| Crystal | Space group | Method | Result |
|---|---|---|---|
| Ru2ZrGe | Fm-3m | DFT (r2SCAN) | Pugh's ratio B/G 2.09; longitudinal wave velocity 6.05 km/s; sound velocity v_T (shear mode) 3.27 km/s; average sound velocity 3.64 km/s; Debye temperature 438 K; κ_L,min 1.1 W/m-K |
| Y2Pd4InSn | No. 164 | DFT (r2SCAN) | interband part of Im ε(ω) at a photon energy of 0.5 eV 79; interband part of Im ε(ω) at a photon energy of 0.75 eV 25; interband part of Im ε(ω) at a photon energy of 1 eV 18; interband part of Im ε(ω) at a photon energy of 1.25 eV 16; interband part of Im ε(ω) at a photon energy of 1.5 eV 12; interband part of Im ε(ω) at a photon energy of 2 eV 6.2 |
| Ba2CrAmO6 | Fm-3m | r2SCAN+U | magnetic moment per atom 0.10 μ_B/atom |
| Hf2ZrSe6 | No. 12 | r2SCAN+rVV10 | Hf 5d PDOS per atom integrated over occupied states 2.7; Zr 4d PDOS per atom integrated over occupied states 2.6; Se 4p PDOS per atom integrated over occupied states 4.5; occupied Se 4p band centre relative to the VBM -2.55 eV |
| KNaIn2Br8 | No. 119 | r2SCAN+rVV10 | m*_DOS (electrons) 0.42 m0; conduction band effective density of states N_c at room temperature 6.8e+18 cm^-3; energy separation between the two lowest conduction bands 0.97 eV; m_h* 3.9 m0; valence-band density-of-states effective mass 9.1 m0; hole effective density of states (Nv) at room temperature 6.9e+20 cm^-3 |
| HfZrSi2O8 | No. 119 | GW (G0W0@r2SCAN) | calculated minimum direct band gap 7.85 eV; spectral weight of the quasiparticle peak at the VBM 0.79; quasiparticle renormalization factor Z at the CBM 0.82; calculated electronic band gap E_g with SOC included 7.47 eV; calculated direct band gap with SOC 7.85 eV |
| LiY2Te3 | No. 71 | r2SCAN+rVV10 | reflectance at 450 nm 27 %; reflectance at 550 nm 22 %; reflectance at 633 nm 18 %; reflectance at 650 nm 17 % |
| Y5GeSe4 | Immm | DFT (r2SCAN) | modulus of rigidity 47.0 GPa; tensile modulus 118 GPa; ν 0.25; crystallographic density D_x 5.69 g/cm^3; bulk modulus of elasticity 79.3 GPa; universal elastic anisotropy (A_U) 1.3 |
| C18H15ClN2O2S | P-1 | r2SCAN with spin–orbit coupling | r²SCAN energy gap with spin-orbit interaction 3.12 eV |
| SrAg2NiF6 | No. 14 | r2SCAN+U | electric field gradient (EFG) V_zz at silver nuclei -4.21 ×10²¹ V/m²; η_Q(Ag) 0.67; electric field gradient (EFG) V_zz at strontium nuclei 3.16 ×10²¹ V/m²; η_Q(Sr) 0.37; abs(C_Q) for Sr 23.3 MHz; highest Sr NQR frequency 3.83 MHz |
| Ca2CoRh4B4 | No. 69 | DFT (r2SCAN) | volume-specific absorption cross-section σ_abs/V of a small sphere in H₂O (400–700 nm) 17 μm²/μm³; volume-specific absorption cross-section σ_abs/V of a small sphere in H₂O (700–1350 nm) 4.3 μm²/μm³ |
| VMnCoPt | Pmmm | DFT (r2SCAN) | DOS(E_F) (with SOC) 0.54 per eV per atom; SOC-corrected cohesive energy 4.82 eV atom⁻¹ |